Simulation summary

Compound  Symmetry  System  Functional  Remark  Acceptor ionization energy (0/-1) [eV]  (0/-1) acceptor level below the conduction band [eV]
Sn3O4  P21/c  N on O's site, site 4e at 0.1 0.2 0.72  r2SCAN+rVV10 with HSE06 band edges  further charges may be stable  0.90  1.59